DFT results

At the RPA@r2SCAN level, TaNb3B4 [Pm-3m] shows an energy of mixing from TaB and NbB in the Fm-3m structure of -5.512 meV/atom.